Calculated properties

According to WC, a neutral missing selenium atom (VSe) (4-fold site) in GeSe [#8] (30-atom cell, Ge-rich) (remark: doubtful: it includes the strain energy of another functional's geometry) has a formation enthalpy of 1.65 eV.
According to r2SCAN+rVV10, a neutral missing nitrogen atom (VN) (site 2 of 4) in Al5GaN4P2 [#156] (36-atom cell, from the pure elements) has a formation enthalpy of 5.75 eV.
At the hybrid DFT (HSE06) level, a neutral Ir-on-Mo antisite (next to 3 Ir, 10 Mo and 1 Pt) in Mo12Ir2PtAl [Pmm2] (32-atom cell, from the pure elements) (remark: doubtful: it includes the strain energy of another functional's geometry) shows a formation enthalpy of -0.30 eV.
At the HSE06+D3(BJ) level, a neutral selenium-on-sulfur antisite (SeS) (site 2 of 4) in Pt5S4Se5Te [#156] (45-atom cell, from the pure elements) (remark: doubtful: it includes the strain energy of another functional's geometry) shows a formation enthalpy of -0.03 eV.
According to DFT (r2SCAN), a neutral Au-on-Zn antisite in TiAuZn2 [Fm-3m] (32-atom cell, from the pure elements) has a formation enthalpy of -0.32 eV.
According to DFT (r2SCAN), neutral interstitial nitrogen (N_i) in RuTa3 [#223] (32-atom cell, Ta-rich) has a formation enthalpy of 0.05 eV.
According to SOGGA11, a neutral missing nitrogen atom (VN) (site 2 of 4) in CN4NbTi4 [#160] (40-atom cell, from the pure elements) (remark: doubtful: it includes the strain energy of another functional's geometry) has a formation enthalpy of 2.45 eV.
According to DFT-LDA, a neutral missing palladium atom (VPd) (site 2 of 3) in MoPd5 [#65] (36-atom cell, Mo-rich) (remark: doubtful: it includes the strain energy of another functional's geometry) has a formation enthalpy of 2.02 eV.
At the DFT (PBEsol) level, neutral interstitial iridium (Ir_i) in IrO12Sc6 [#148] (38-atom cell, from the pure elements) shows a formation enthalpy of 2.02 eV.
According to BLYP, a neutral missing calcium atom (VCa) (6-fold site) in Ca2GeRhSn [#12] (30-atom cell, from the pure elements) (remark: doubtful: it includes the strain energy of another functional's geometry) has a formation enthalpy of 1.91 eV.
According to BLYP, a neutral Ne interstitial in K3YCl6 [R-3] (30-atom cell, from the pure elements) (remark: doubtful: it includes the strain energy of another functional's geometry) has a formation enthalpy of 0.18 eV.
At the DFT (r2SCAN) level, neutral interstitial carbon (C_i) in TaV2W3 [#123] (24-atom cell, from the pure elements) shows a formation enthalpy of -0.47 eV.
At the hybrid DFT (HSE06) level, neutral interstitial germanium (Ge_i) in AgGe2Sr2 [#12] (30-atom cell, from the pure elements) (remark: doubtful: it includes the strain energy of another functional's geometry) shows a formation enthalpy of 1.66 eV.
At the SevenNet-l3i5 (machine-learned potential) level, a neutral missing cesium atom (VCs) in CsPdTe [#12] (36-atom cell, from the pure elements) shows a formation enthalpy of 1.94 eV.
According to mBEEF, a neutral missing magnesium atom (VMg) in MgPt3 [#221] (32-atom cell, Pt-rich) (remark: doubtful: it includes the strain energy of another functional's geometry) has a formation enthalpy of 1.00 eV.
According to PET-OMat-S (machine-learned potential), a neutral aluminum-on-indium antisite (AlIn) (site 2 of 3) in ordered In0.6Al0.4P [#8] (30-atom cell, from the pure elements) has a formation enthalpy of -0.73 eV.